orthorhombic CuMnPt2O6 (Cmmm) by r2SCAN+U → modulus of elasticity in shear 63 GPa, elastic modulus (E) 172 GPa
cubic ZrOSe (P213) by r²SCAN → modulus of elasticity in shear 55 GPa, elastic modulus (E) 145 GPa
orthorhombic Ca2ScO3 (Immm) by r²SCAN → modulus of elasticity in shear 96 GPa, elastic modulus (E) 234 GPa
monoclinic LiBaGa3N4 (P2/m) by r²SCAN → modulus of elasticity in shear 77 GPa, elastic modulus (E) 190 GPa
rhombohedral Sr4Ca5MgTe10 (R-3m) by r²SCAN → modulus of elasticity in shear 24 GPa, elastic modulus (E) 59 GPa
trigonal Pt3AgIn6 (P-3m1) by PBEsol → modulus of elasticity in shear 29 GPa, elastic modulus (E) 79 GPa
monoclinic RbLiMg5Zn2Te8 (C2) by r²SCAN → modulus of elasticity in shear 5 GPa, elastic modulus (E) 12 GPa
rhombohedral GeVO3 (R-3) by r2SCAN+U → modulus of elasticity in shear 105 GPa, elastic modulus (E) 270 GPa
Ca3Cu2O5 (Immm) by r2SCAN+U → modulus of elasticity in shear 71 GPa, elastic modulus (E) 180 GPa
rhombohedral La3Y9Sc7Al12SbO48 (R3) by r²SCAN → modulus of elasticity in shear 83 GPa, elastic modulus (E) 213 GPa
cubic LiCuGa2 (Fm-3m) by r2SCAN+rVV10 → modulus of elasticity in shear 30 GPa, elastic modulus (E) 80 GPa
rhombohedral Ag3Cd3Ga11Te20 (R3) by r2SCAN+rVV10 → modulus of elasticity in shear 15 GPa, elastic modulus (E) 38 GPa
monoclinic La2NiTiO6 (P21/c) by r2SCAN+U → modulus of elasticity in shear 83 GPa, elastic modulus (E) 213 GPa
trigonal Sr6Ca2YO9 (P-31m) by r2SCAN+rVV10 → modulus of elasticity in shear 68 GPa, elastic modulus (E) 169 GPa
tetragonal ZrCu (P4/nmm) by r²SCAN → modulus of elasticity in shear 49 GPa, elastic modulus (E) 129 GPa; vs experimental value: ZrCu (amorphous): shear modulus 31.3 GPa, Young's modulus 85.3 GPa (293 K)
rhombohedral Cd2Sn2GeTe3Se2 (R3m) by r²SCAN → modulus of elasticity in shear 17 GPa, elastic modulus (E) 45 GPa
monoclinic Sn4WO11 (P21/c) by r²SCAN → modulus of elasticity in shear 87 GPa, elastic modulus (E) 222 GPa
orthorhombic titanium nitride fluoride (TiNF) (Pmmn) by r2SCAN+rVV10 → modulus of elasticity in shear 59 GPa, elastic modulus (E) 144 GPa
cubic Ba2MgIrO6 (Fm-3m) by r²SCAN → modulus of elasticity in shear 80 GPa, elastic modulus (E) 201 GPa
hexagonal scandium monoselenide (ScSe) (P63/mmc) by r²SCAN → modulus of elasticity in shear 52 GPa, elastic modulus (E) 131 GPa
ZrTi2B6 (P6/mmm) by r²SCAN → modulus of elasticity in shear 250 GPa, elastic modulus (E) 564 GPa
orthorhombic CsCuO2 (Cmcm) by r2SCAN+U → modulus of elasticity in shear 13 GPa, elastic modulus (E) 34 GPa
tetragonal CaPt2Al2 (I4/mmm) by r²SCAN → modulus of elasticity in shear 33 GPa, elastic modulus (E) 91 GPa
monoclinic potassium dithioferrate (KFeS2) (C2/c) by r²SCAN → modulus of elasticity in shear 11 GPa, elastic modulus (E) 29 GPa